Calculated properties

1. hydrogenated amorphous silicon carbonitride (SiCN:H) with 21% H (modelled as Si46N32C26H28), reaction Si-H + H2 → Si-H + H2 of one molecule with one Si-H bond, at one 1.49 Å bond picked as typical, with the attacked Si bonded to 1 H, 2 N and 1 C, and the leaving H to 1 Si: transition-state theory on r²SCAN+rVV10 (remark: not checked against measurements; the glass is a bond-switching model; other bonds change too; this glass's gap and easiest reactions may be those of defects; no tunnelling or back reaction) log10 of the rate constant in s⁻¹ (once the molecule is beside the bond, 400 °C) -10.3, log10 of the rate per bond in s⁻¹ (in equilibrium with the gas at 1 bar, 400 °C) -12.2, log10 of the rate constant in s⁻¹ (once the molecule is beside the bond, 900 °C) -2.0, log10 of the rate per bond in s⁻¹ (in equilibrium with the gas at 1 bar, 900 °C) -4.0